Computed values

amorphous 5:1:3 indium-gallium-zinc oxide, metal with a share of the trapped electrons at interstitial H (charge -1; with two electrons trapped on metals)
functional: r²SCAN
remark: such values missed their lab check; a learned potential made the glass; most sites may ionize in a larger cell; most sites include a lasting rearrangement of the glass; most sites are probably less stable than at charge +1
absolute ⁶⁷Zn C_Q (mean of 7 sites where that metal is Zn): 17.8 MHz
smallest absolute ⁶⁷Zn NQCC (C_Q) of 7 sites with Zn in that position: 10.2 MHz
⁶⁷Zn NMR quadrupolar coupling magnitude abs(C_Q), highest of 7 Zn sites: 22.8 MHz
1σ scatter of absolute ⁶⁷Zn C_Q values over 7 sites occupied by Zn: 5.3 MHz

amorphous 3:1:2 indium-gallium-zinc oxide, metal atom (of those within 4 Å) whose 1s level changes most at an O vacancy (charge +2)
functional: r²SCAN
remark: such values missed their lab check; a learned potential made the glass; some sites include a lasting rearrangement of the glass
absolute ⁶⁷Zn C_Q (mean of 12 sites where that metal is Zn): 34.1 MHz
smallest absolute ⁶⁷Zn NQCC (C_Q) of 12 sites with Zn in that position: 14.1 MHz
⁶⁷Zn NMR quadrupolar coupling magnitude abs(C_Q), highest of 12 Zn sites: 54.3 MHz
1σ scatter of absolute ⁶⁷Zn C_Q values over 12 sites occupied by Zn: 14.8 MHz
average absolute quadrupolar coupling constant C_Q of Zn-67, 6 sites bonded to 4 O: 25.3 MHz

amorphous 1:1:4 indium-gallium-zinc oxide, nearest metal to an H on metal at an O vacancy holding two H (charge 0)
functional: LAK on r2SCAN geometries
remark: such values missed their lab check; a learned potential made the glass; some sites include a lasting rearrangement of the glass
absolute ⁶⁷Zn C_Q (mean of 7 sites where that metal is Zn): 14.7 MHz
smallest absolute ⁶⁷Zn NQCC (C_Q) of 7 sites with Zn in that position: 9.6 MHz
⁶⁷Zn NMR quadrupolar coupling magnitude abs(C_Q), highest of 7 Zn sites: 20.5 MHz
1σ scatter of absolute ⁶⁷Zn C_Q values over 7 sites occupied by Zn: 3.9 MHz
mean absolute ⁷¹Ga NQCC (C_Q) across 4 sites where that atom is Ga: 11.4 MHz
smallest absolute ⁷¹Ga NQCC (C_Q) across 4 sites where that atom is Ga: 6.1 MHz

amorphous InZnO_x (In/Zn = 1/1), nearest metal to an H on metal at an O vacancy holding two H (charge 0)
functional: LAK on r2SCAN geometries
remark: such values missed their lab check; a learned potential made the glass; some sites aren't minima in HSE06; some sites include a lasting rearrangement of the glass
absolute ⁶⁷Zn C_Q (mean of 5 sites where that metal is Zn): 21.5 MHz
smallest absolute ⁶⁷Zn NQCC (C_Q) of 5 sites with Zn in that position: 10.0 MHz
⁶⁷Zn NMR quadrupolar coupling magnitude abs(C_Q), highest of 5 Zn sites: 33.7 MHz
1σ scatter of absolute ⁶⁷Zn C_Q values over 5 sites occupied by Zn: 8.6 MHz

amorphous InZnO_x (In/Zn = 5/1), metal atom (of those within 4 Å) whose 1s level changes most at an O vacancy (charge +2)
functional: HSE06 on r2SCAN geometries
remark: such values missed their lab check; a learned potential made the glass; some sites include a lasting rearrangement of the glass
absolute ⁶⁷Zn C_Q (mean of 6 sites where that metal is Zn): 37.6 MHz
smallest absolute ⁶⁷Zn NQCC (C_Q) of 6 sites with Zn in that position: 25.4 MHz
⁶⁷Zn NMR quadrupolar coupling magnitude abs(C_Q), highest of 6 Zn sites: 55.4 MHz
1σ scatter of absolute ⁶⁷Zn C_Q values over 6 sites occupied by Zn: 10.0 MHz

amorphous 1:3:2 indium-gallium-zinc oxide, metal atom (of those within 4 Å) whose 1s level changes most at interstitial H (charge +1)
functional: HSE06 on r2SCAN geometries
remark: such values missed their lab check; a learned potential made the glass; some sites include a lasting rearrangement of the glass
absolute ⁶⁷Zn C_Q (mean of 15 sites where that metal is Zn): 28.6 MHz
smallest absolute ⁶⁷Zn NQCC (C_Q) of 15 sites with Zn in that position: 16.3 MHz
⁶⁷Zn NMR quadrupolar coupling magnitude abs(C_Q), highest of 15 Zn sites: 52.5 MHz
1σ scatter of absolute ⁶⁷Zn C_Q values over 15 sites occupied by Zn: 11.0 MHz
mean absolute ⁷¹Ga NQCC (C_Q) across 15 sites where that atom is Ga: 18.1 MHz
smallest absolute ⁷¹Ga NQCC (C_Q) across 15 sites where that atom is Ga: 5.9 MHz

amorphous InZnO_x (In/Zn = 2/1), metal atom (of those within 4 Å) whose 1s level changes most at an O vacancy (charge +2)
functional: r²SCAN
remark: such values missed their lab check; a learned potential made the glass; some sites include a lasting rearrangement of the glass
absolute ⁶⁷Zn C_Q (mean of 11 sites where that metal is Zn): 37.1 MHz
smallest absolute ⁶⁷Zn NQCC (C_Q) of 11 sites with Zn in that position: 13.3 MHz
⁶⁷Zn NMR quadrupolar coupling magnitude abs(C_Q), highest of 11 Zn sites: 60.0 MHz
1σ scatter of absolute ⁶⁷Zn C_Q values over 11 sites occupied by Zn: 16.6 MHz
average absolute quadrupolar coupling constant C_Q of Zn-67, 5 sites bonded to 3 O: 51.5 MHz
average absolute quadrupolar coupling constant C_Q of Zn-67, 5 sites bonded to 4 O: 27.1 MHz

amorphous 2:1:2 indium-gallium-zinc oxide, metal atom (of those within 4 Å) whose 1s level changes most at interstitial H (charge +1)
functional: LAK on r2SCAN geometries
remark: such values missed their lab check; a learned potential made the glass; some sites aren't minima in HSE06; some sites include a lasting rearrangement of the glass
absolute ⁶⁷Zn C_Q (mean of 14 sites where that metal is Zn): 22.2 MHz
smallest absolute ⁶⁷Zn NQCC (C_Q) of 14 sites with Zn in that position: 12.0 MHz
⁶⁷Zn NMR quadrupolar coupling magnitude abs(C_Q), highest of 14 Zn sites: 31.5 MHz
1σ scatter of absolute ⁶⁷Zn C_Q values over 14 sites occupied by Zn: 5.8 MHz